Simulation summary

Ba$_{2}$Zr$_{3}$O$_{8}$(110) slab (space group C2/m), 5.7 Å thick layer | r²SCAN+rVV10 | calculated direct band gap 4.063 eV